Calculated properties

the Ho-Au-Al compound HoAuAl (#62) was studied in r²SCAN, where its plasma frequency equals 3.58 eV, its √⟨v_F²⟩ equals 4.45 ×10⁵ m/s, its resistivity–mean free path product (ρλ) equals 18.6 ×10⁻¹⁶ Ω m², its plasma frequency along the direction where it is lowest equals 2.70 eV, its maximum plasma energy ħω_p equals 4.63 eV and its product of resistivity and electron mean free path along the most favourable axis equals 10.9 ×10⁻¹⁶ Ω m². Ca3Zn7Ga4 (C2/m) was studied in r²SCAN, where its plasma frequency equals 4.60 eV, its √⟨v_F²⟩ equals 7.00 ×10⁵ m/s, its resistivity–mean free path product (ρλ) equals 17.1 ×10⁻¹⁶ Ω m², its plasma frequency along the direction where it is lowest equals 4.18 eV, its maximum plasma energy ħω_p equals 5.21 eV and its product of resistivity and electron mean free path along the most favourable axis equals 13.2 ×10⁻¹⁶ Ω m². Within r²SCAN, the Mg-Hf-Pt compound MgHf₂Pt₉ (#123) is found to have a plasma frequency of 3.75 eV, a √⟨v_F²⟩ of 4.06 ×10⁵ m/s, a resistivity–mean free path product (ρλ) of 16.7 ×10⁻¹⁶ Ω m², a plasma frequency along the direction where it is lowest of 3.56 eV, a maximum plasma energy ħω_p of 3.85 eV and a product of resistivity and electron mean free path along the most favourable axis of 15.7 ×10⁻¹⁶ Ω m². Within r²SCAN, the Fe-Cu-Zn compound Fe₄CuZn₅ (#123) is found to have a plasma frequency of 4.73 eV, a √⟨v_F²⟩ of 5.22 ×10⁵ m/s, a resistivity–mean free path product (ρλ) of 12.4 ×10⁻¹⁶ Ω m², a plasma frequency along the direction where it is lowest of 2.97 eV, a maximum plasma energy ħω_p of 5.40 eV and a product of resistivity and electron mean free path along the most favourable axis of 9.90 ×10⁻¹⁶ Ω m². Within r²SCAN, the Ba-Cu-In compound BaCuIn₄ (#63) is found to have a plasma frequency of 4.64 eV, a √⟨v_F²⟩ of 7.99 ×10⁵ m/s, a resistivity–mean free path product (ρλ) of 19.6 ×10⁻¹⁶ Ω m², a plasma frequency along the direction where it is lowest of 4.20 eV, a maximum plasma energy ħω_p of 5.08 eV and a product of resistivity and electron mean free path along the most favourable axis of 17.2 ×10⁻¹⁶ Ω m². MgPd14Ag (Amm2) was studied in r²SCAN, where its plasma frequency equals 4.68 eV, its √⟨v_F²⟩ equals 3.54 ×10⁵ m/s, its resistivity–mean free path product (ρλ) equals 9.80 ×10⁻¹⁶ Ω m², its plasma frequency along the direction where it is lowest equals 3.90 eV, its maximum plasma energy ħω_p equals 5.20 eV and its product of resistivity and electron mean free path along the most favourable axis equals 8.11 ×10⁻¹⁶ Ω m². Within r²SCAN, barium rhodium oxide (BaRh₄O₈) (#166) is found to have a plasma frequency of 1.00 eV, a √⟨v_F²⟩ of 1.48 ×10⁵ m/s, a resistivity–mean free path product (ρλ) of 79.4 ×10⁻¹⁶ Ω m², a plasma frequency along the direction where it is lowest of 0.10 eV, a maximum plasma energy ħω_p of 1.22 eV and a product of resistivity and electron mean free path along the most favourable axis of 53.2 ×10⁻¹⁶ Ω m². Within r2SCAN+rVV10, barium yttrium gold antimonide (BaYAu₂Sb₂) (#164) is found to have a plasma frequency of 2.40 eV, a √⟨v_F²⟩ of 3.53 ×10⁵ m/s, a resistivity–mean free path product (ρλ) of 32.9 ×10⁻¹⁶ Ω m², a plasma frequency along the direction where it is lowest of 0.90 eV, a maximum plasma energy ħω_p of 2.87 eV and a product of resistivity and electron mean free path along the most favourable axis of 23.5 ×10⁻¹⁶ Ω m². Within r²SCAN, CaZn10Ga2 (Fmmm) is found to have a plasma frequency of 5.81 eV, a √⟨v_F²⟩ of 9.55 ×10⁵ m/s, a resistivity–mean free path product (ρλ) of 15.1 ×10⁻¹⁶ Ω m², a plasma frequency along the direction where it is lowest of 5.09 eV, a maximum plasma energy ħω_p of 6.94 eV and a product of resistivity and electron mean free path along the most favourable axis of 11.3 ×10⁻¹⁶ Ω m². the Y-Al-Sn compound Y₄AlSn₃ (#25) was studied in r²SCAN, where its plasma frequency equals 3.17 eV, its √⟨v_F²⟩ equals 4.28 ×10⁵ m/s, its resistivity–mean free path product (ρλ) equals 21.7 ×10⁻¹⁶ Ω m², its plasma frequency along the direction where it is lowest equals 1.86 eV, its maximum plasma energy ħω_p equals 4.64 eV and its product of resistivity and electron mean free path along the most favourable axis equals 10.0 ×10⁻¹⁶ Ω m². the Ba-Au-In compound Ba₃Au₄In₄ (#71) was studied in r²SCAN, where its plasma frequency equals 3.90 eV, its √⟨v_F²⟩ equals 5.26 ×10⁵ m/s, its resistivity–mean free path product (ρλ) equals 18.4 ×10⁻¹⁶ Ω m², its plasma frequency along the direction where it is lowest equals 3.22 eV, its maximum plasma energy ħω_p equals 4.20 eV and its product of resistivity and electron mean free path along the most favourable axis equals 14.7 ×10⁻¹⁶ Ω m². Within r²SCAN, strontium copper zinc silicide (Sr₂Cu₄ZnSi₃) (#115) is found to have a plasma frequency of 4.93 eV, a √⟨v_F²⟩ of 5.98 ×10⁵ m/s, a resistivity–mean free path product (ρλ) of 13.8 ×10⁻¹⁶ Ω m², a plasma frequency along the direction where it is lowest of 4.36 eV, a maximum plasma energy ħω_p of 5.20 eV and a product of resistivity and electron mean free path along the most favourable axis of 12.5 ×10⁻¹⁶ Ω m². Within r²SCAN, the Mg-Au compound Mg₄Au (#87) is found to have a plasma frequency of 6.57 eV, a √⟨v_F²⟩ of 10.2 ×10⁵ m/s, a resistivity–mean free path product (ρλ) of 12.4 ×10⁻¹⁶ Ω m², a plasma frequency along the direction where it is lowest of 6.56 eV, a maximum plasma energy ħω_p of 6.61 eV and a product of resistivity and electron mean free path along the most favourable axis of 12.3 ×10⁻¹⁶ Ω m². Within r²SCAN, the V-Rh-Ir compound V₂Rh₃Ir₃ (#187) is found to have a plasma frequency of 4.80 eV, a √⟨v_F²⟩ of 5.23 ×10⁵ m/s, a resistivity–mean free path product (ρλ) of 11.6 ×10⁻¹⁶ Ω m², a plasma frequency along the direction where it is lowest of 4.53 eV, a maximum plasma energy ħω_p of 5.32 eV and a product of resistivity and electron mean free path along the most favourable axis of 9.45 ×10⁻¹⁶ Ω m². Within r²SCAN, the V-Mn-Rh-Ga compound VMnRh₄Ga₂ (#123) is found to have a plasma frequency of 2.23 eV, a √⟨v_F²⟩ of 2.59 ×10⁵ m/s, a resistivity–mean free path product (ρλ) of 32.8 ×10⁻¹⁶ Ω m², a plasma frequency along the direction where it is lowest of 2.13 eV, a maximum plasma energy ħω_p of 2.27 eV and a product of resistivity and electron mean free path along the most favourable axis of 30.2 ×10⁻¹⁶ Ω m². Within r²SCAN, Nb7B6C3 (Cmmm) is found to have a plasma frequency of 3.04 eV, a √⟨v_F²⟩ of 4.62 ×10⁵ m/s, a resistivity–mean free path product (ρλ) of 26.8 ×10⁻¹⁶ Ω m², a plasma frequency along the direction where it is lowest of 2.08 eV, a maximum plasma energy ħω_p of 3.58 eV and a product of resistivity and electron mean free path along the most favourable axis of 20.4 ×10⁻¹⁶ Ω m². the La-Mn-Al compound LaMn₂Al₉ (#191) was studied in r²SCAN, where its plasma frequency equals 2.55 eV, its √⟨v_F²⟩ equals 3.70 ×10⁵ m/s, its resistivity–mean free path product (ρλ) equals 29.4 ×10⁻¹⁶ Ω m², its plasma frequency along the direction where it is lowest equals 2.10 eV, its maximum plasma energy ħω_p equals 3.27 eV and its product of resistivity and electron mean free path along the most favourable axis equals 16.8 ×10⁻¹⁶ Ω m². Within r²SCAN, the Y-Fe-Sn compound YFeSn₂ (#2) is found to have a plasma frequency of 1.50 eV, a √⟨v_F²⟩ of 2.82 ×10⁵ m/s, a resistivity–mean free path product (ρλ) of 68.6 ×10⁻¹⁶ Ω m², a plasma frequency along the direction where it is lowest of 1.17 eV, a maximum plasma energy ħω_p of 1.89 eV and a product of resistivity and electron mean free path along the most favourable axis of 47.5 ×10⁻¹⁶ Ω m². ordered Mg₀.₂₅Zn₀.₇₅Zr (#123) was studied in r²SCAN, where its plasma frequency equals 2.07 eV, its √⟨v_F²⟩ equals 3.73 ×10⁵ m/s, its resistivity–mean free path product (ρλ) equals 44.6 ×10⁻¹⁶ Ω m², its plasma frequency along the direction where it is lowest equals 2.06 eV, its maximum plasma energy ħω_p equals 2.08 eV and its product of resistivity and electron mean free path along the most favourable axis equals 44.1 ×10⁻¹⁶ Ω m². silver nickel sulfide (AgNi₂S₄) (#227) was studied in r²SCAN, where its plasma frequency equals 2.27 eV, its √⟨v_F²⟩ equals 3.06 ×10⁵ m/s, its resistivity–mean free path product (ρλ) equals 31.9 ×10⁻¹⁶ Ω m² and its transport spin polarization equals 100 %. AsTe (I4/mmm) was studied in r2SCAN+rVV10, where its plasma frequency equals 7.84 eV, its √⟨v_F²⟩ equals 14.4 ×10⁵ m/s, its resistivity–mean free path product (ρλ) equals 11.7 ×10⁻¹⁶ Ω m², its plasma frequency along the direction where it is lowest equals 7.53 eV, its maximum plasma energy ħω_p equals 7.99 eV and its product of resistivity and electron mean free path along the most favourable axis equals 11.4 ×10⁻¹⁶ Ω m². Zr₃C₂N (#139) was studied in r²SCAN, where its plasma frequency equals 5.32 eV, its √⟨v_F²⟩ equals 8.28 ×10⁵ m/s, its resistivity–mean free path product (ρλ) equals 14.6 ×10⁻¹⁶ Ω m², its plasma frequency along the direction where it is lowest equals 5.28 eV, its maximum plasma energy ħω_p equals 5.34 eV and its product of resistivity and electron mean free path along the most favourable axis equals 14.4 ×10⁻¹⁶ Ω m². Within r²SCAN, gadolinium palladium oxide (GdPd₂O₄) (#88) is found to have a plasma frequency of 2.50 eV, a √⟨v_F²⟩ of 2.45 ×10⁵ m/s, a resistivity–mean free path product (ρλ) of 25.5 ×10⁻¹⁶ Ω m², a plasma frequency along the direction where it is lowest of 0.42 eV, a maximum plasma energy ħω_p of 3.05 eV and a product of resistivity and electron mean free path along the most favourable axis of 17.4 ×10⁻¹⁶ Ω m². sodium protactinium iridium oxide (Na₂PaIrO₆) (#12) was studied in r²SCAN, where its plasma frequency equals 1.27 eV, its √⟨v_F²⟩ equals 1.68 ×10⁵ m/s, its resistivity–mean free path product (ρλ) equals 52.6 ×10⁻¹⁶ Ω m², its plasma frequency along the direction where it is lowest equals 0.34 eV, its maximum plasma energy ħω_p equals 1.64 eV and its product of resistivity and electron mean free path along the most favourable axis equals 34.4 ×10⁻¹⁶ Ω m².